Simulation summary

formula & space group & case & functional & remark & result \\
\hline
CoSi$_{2}$ & Fm-3m & isolated 0.61 nm thick (111) slab, 6 atomic layers, Si termination top and bottom, bulk-truncated d$_{12}$(Si–Co) = 0.77 Å, ordered N adatoms (8.2 nm⁻²) on the top face only, 300 K, I ∥ [10-1], site-projected within atomic spheres & r²SCAN & the adsorbed layer is unstable against desorbing as molecules & ballistic conductance projected onto layer 6 from the top (Si), normalised to the total 7.0 % \\
RuAl & Pm-3m & free-standing 0.84 nm thick (110) film, 4 atomic layers, 300 K, current along [001], by projection on atomic spheres & r²SCAN & magnetic here, unlike the bulk, perhaps spuriously; functionals differ widely on its moments & fraction of the ballistic conductance carried by layer 1 from the top (Al/Ru) 26.2 %; fraction of the ballistic conductance carried by layer 2 from the top (Al/Ru) 23.8 % \\
IrAl & Pm-3m & free-standing 3.14 nm thick (100) film, 21 atomic layers, both faces Al-terminated, 300 K, current along [010], by projection on atomic spheres & r²SCAN & magnetic here, unlike the bulk, perhaps spuriously & ballistic conductance projected onto layer 7 from the top (Al), normalised to the total 0.4 %; ballistic conductance projected onto layer 8 from the top (Ir), normalised to the total 8.7 %; ballistic conductance projected onto layer 9 from the top (Al), normalised to the total 0.4 %; ballistic conductance projected onto layer 10 from the top (Ir), normalised to the total 8.8 %; ballistic conductance projected onto layer 11 from the top (Al), normalised to the total 0.4 % \\
PtAl & P2$_{1}$3 & isolated 1.13 nm thick (111) slab, 16 atomic layers thick, different top and bottom surfaces, Pt outermost on top and cut 0.87 Å above the next Al layer, current flow along [10-1] at 300 K, from projections on atom-centered spheres & r²SCAN & - & ballistic conductance projected onto layer 7 from the top (Pt), normalised to the total 14.0 %; ballistic conductance projected onto layer 8 from the top (Al), normalised to the total 0.5 %; ballistic conductance projected onto layer 9 from the top (Pt), normalised to the total 4.7 %; ballistic conductance projected onto layer 10 from the top (Al), normalised to the total 1.9 %; ballistic conductance projected onto layer 11 from the top (Pt), normalised to the total 14.5 %; ballistic conductance projected onto layer 12 from the top (Al), normalised to the total 0.9 % \\
Al & Fm-3m & isolated [100] wire in vacuum, 0.87 nm in diameter,, 15-atom repeat unit, axial transport at 300 K, atomic-sphere projection & r²SCAN & - & ballistic conductance projected onto the under-coordinated atoms, normalised to the total 85.0 % \\
Cu & Fm-3m & free-standing 0.62 nm thick (111) film, 3 atomic layers, with 9 F atoms/nm² adsorbed in an ordered layer on the top face, 300 K, current along [10-1], by projection on atomic spheres & r²SCAN & - & ballistic conductance projected onto the F adsorbate, normalized to the total 4.1 %; relative contribution of atomic layer 1 from the top to the ballistic conductance 30.2 %; relative contribution of atomic layer 2 from the top to the ballistic conductance 32.2 %; relative contribution of atomic layer 3 from the top to the ballistic conductance 33.5 % \\
NiSi & Pnma & free-standing 1.79 nm thick (100) film, 28 atomic layers, both faces Si-terminated and cut 0.87 Å above the next Ni layer, 300 K, current along [010], by projection on atomic spheres & r²SCAN & - & ballistic conductance projected onto layer 7 from the top (Ni), normalised to the total 5.5 %; ballistic conductance projected onto layer 8 from the top (Si), normalised to the total 1.0 %; ballistic conductance projected onto layer 9 from the top (Si), normalised to the total 1.2 %; ballistic conductance projected onto layer 10 from the top (Ni), normalised to the total 4.9 %; ballistic conductance projected onto layer 11 from the top (Ni), normalised to the total 4.6 %; ballistic conductance projected onto layer 12 from the top (Si), normalised to the total 1.1 % \\
NbAs & I41md & free-standing 0.59 nm thick (001) film, 4 atomic layers, unlike faces with the top one Nb-terminated, with 8.3 N atoms/nm² adsorbed in an ordered layer on the top face, 300 K, current along the more conductive in-plane <100> axis, by projection on atomic spheres & r²SCAN & - & ballistic conductance projected onto the N adsorbate, normalized to the total 11.3 %; ballistic conductance projected onto layer 1 from the top (Nb), normalised to the total 22.6 %; ballistic conductance projected onto layer 2 from the top (As), normalised to the total 11.1 %; ballistic conductance projected onto layer 3 from the top (Nb), normalised to the total 37.6 %; ballistic conductance projected onto layer 4 from the top (As), normalised to the total 17.5 % \\